Calculated properties

Within DFT (r2SCAN), Pd₂AuZn₅ (I4/mmm, no. 139) is found to have a mean Bader charge (Pd) of -0.50 e, a mean Bader charge (Au) of -0.91 e and a mean Bader charge (Zn) of 0.38 e.
Sc2Ni3Si (R-3m) was studied in DFT (r2SCAN), where its reflectance (450 nm) equals 45 %, its reflectance (550 nm) equals 52 %, its reflectance (633 nm) equals 56 % and its reflectance (650 nm) equals 59 %.